First-principles data

We ran DFT (r2SCAN) on CdAg2SiTe3Se [P1, no. 1] and found that its magnetic moment per atom is 0.00 Bohr magnetons per atom.
When Mo2MgLa4O12 [P-1, no. 2] is calculated with hybrid DFT (HSE06), the magnetic moment per atom is 0.00 Bohr magnetons per atom.